Simulation summary

Calculations on Ta diffusion along the bcc Mo Σ5[001](310) STGB with RPBE (remark: the same calculation in r2SCAN missed its lab check) yield a relative energy of substitutional Ta, referenced to the most stable Ta state there of 0.00 eV, a ΔE(Ta_Mo–V_Mo) vs. the lowest-energy Ta configuration there of 1.56 eV and an E(Ta interstitial or interstitialcy) − E(most stable Ta state there) of 1.91 eV.